Formula; Symmetry; Method; Remark; Energy of mixing from KNa2VSe4 and KLi2VSe4 in the I-42m structure [meV/atom]
tetragonal KNaLiVSe4; No. 82; HSE06 hybrid DFT; doubtful: the cell and its end members may not have kept one structure; -6.493